r2SCAN+rVV10 run on BaYCuO3 [Pbcm] finished: formation energy = -2.71 eV/atom
PBE0 run on Sr5Ca2Hf7(BO3)14 [P-1] finished: calculated band gap = 7.84 eV
DFT-r2SCAN run on Ca2La4Ni3N6 [I4mm] finished: volume = 16.7 Å³/atom
DFT-r2SCAN run on Sr2ZrReO6 [I4/m] finished: volume = 13.3 Å³/atom
the RPA on two polymorphs run on RbPO3 (rubidium metaphosphate) [Cmcm] finished: correction by the RPA to the energy above the start = 0.0 meV per atom, energy above the start by the RPA = 0.0 meV per atom, lowering by the RPA of the energy above the start = 0.0 meV per atom
DFT-r2SCAN run on Nb2V9SiB6 [P4/mcc] finished: shear modulus = 180 GPa, Young's modulus = 432 GPa
DFT-r2SCAN run on SrIr2O5 [C2/m] finished: volume = 11.8 Å³/atom
DFT-r2SCAN run on NbCoPd4 [P4/nmm] finished: volume = 14.7 Å³/atom
DFT-r2SCAN run on Rh(BF4)F2 [C2/m] finished: calculated least direct gap = 1.33 eV
r2SCAN+U run on CuMoO3 [R-3c] finished: net magnetic moment = 0.20 μB/atom
DFT-r2SCAN run on BaPdAs2 [Cmcm] finished: density = 6.92 g/cm³, cohesive energy = 3.89 eV/atom, states at Fermi level = 0.299 per eV per atom
r2SCAN+U run on NaTlRhMo2O3(PO4)3 [P21/m] finished: volume = 13.1 Å³/atom